{"formula": "AgSc2O2(PO4)", "sg": "P4_2/mcm, tetragonal", "xc": "r2SCAN+rVV10", "volume [Å³ per atom]": 12}